Simulation summary

## Hf$_{3}$Si$_{2}$ (space group P4/mbm, #127)
r2SCAN meta-GGA results
modulus of elasticity in shear: 105 GPa
Young modulus: 255 GPa

## Cu$_{3}$Ni$_{7}$ (space group R$\bar{3}$m, #166)
DFT (PBEsol) results
modulus of elasticity in shear: 93 GPa
Young modulus: 242 GPa

## B$_{6}$Co$_{20}$Ga$_{3}$ (space group Fm$\bar{3}$m, #225)
r2SCAN meta-GGA results
modulus of elasticity in shear: 88 GPa
Young modulus: 233 GPa

## Cd$_{16}$FeN$_{32}$Si$_{15}$ (space group P1, #1)
r2SCAN meta-GGA results
modulus of elasticity in shear: 84 GPa
Young modulus: 219 GPa

## CuMg24Zn7Te32 (space group P-42m)
r2SCAN+rVV10 results
modulus of elasticity in shear: 12 GPa
Young modulus: 34 GPa

## I$_{4}$NbOTl (space group C2, #5)
r2SCAN+rVV10 results
modulus of elasticity in shear: 13 GPa
Young modulus: 31 GPa

## CuNbTi (space group P4/nmm, #129)
r2SCAN meta-GGA results
modulus of elasticity in shear: 54 GPa
Young modulus: 145 GPa

## Be$_{4}$Cd$_{3}$CuP$_{16}$Sn$_{8}$ (space group I$\bar{4}$, #82)
r2SCAN meta-GGA results
modulus of elasticity in shear: 37 GPa
Young modulus: 95 GPa